Calculated properties

HfHCpCl adsorbed on Hf/N-terminated HfN(100) by r2SCAN+rVV10//rev-vdW-DF2 (remark: the same calculation in rev-vdW-DF2 missed its lab check) => ΔEf [Hf(s), CH4(g), HCl(g), H2(g) reference] 1.09 eV
amorphous SiO2 with a free OH density of 1.4 nm⁻², etch step (*O)3Si(OH) + HF(g) + NH3(g) → (*O)2SiF(OH) + *OH + NH3(g) (HF breaking the Si-O back bond, with NH3 as the proton's relay), surface Si with pre-reaction bonds to O of 1.62, 1.64, 1.64 and 1.66 Å, of which the 1.66 Å one breaks, lateral cell area 1.45 nm² by transition-state theory on RPBE//r2SCAN+rVV10 (remark: r2SCAN+rVV10 missed its lab check on barriers; a higher saddle may lie on the way; one patch of a glass that a learned potential made; one site of one small amorphous model; the barrier may be largely the molecule's release from another site; the saddle may be that of another motion; the surface is metastable, as it has a lower form) => common logarithm of the rate coefficient in s⁻¹ for crossing the barrier from the adsorbed state at 25 °C -8.8, common logarithm of the rate coefficient in s⁻¹ for crossing the barrier from the adsorbed state at 250 °C 0.7, common logarithm of the rate coefficient in s⁻¹ for crossing the barrier from the adsorbed state at 600 °C 5.7
ScI3* decomposition to ScI2* + I* over Al/Sc-terminated Al3Sc(111) with 10.3 atoms/nm² of predeposited scandium, supercell area of 1.16 nm² by rev-vdW-DF2 (remark: this method missed its lab check on clean surfaces' barriers; an adsorbed state may be short-lived; it may split as it lands; the saddle has no imaginary mode on a rigid slab) => activation energy from the adsorbed reactant 0.15 eV
gaseous RuO4, name: ruthenium tetroxide by CCSD(T)//ωB97X-D3(BJ) (remark: not checked against measurements; this method's vertical and adiabatic electronic energies are in an impossible order, so at least one is poor) => adiabatic electron affinity 2.82 eV